Computed values

compound & symmetry & theory & enthalpy of formation [eV per atom] \\
\hline
ordered Cs0.5Rb0.5Br3 & P21/m & r2SCAN & -1.08 \\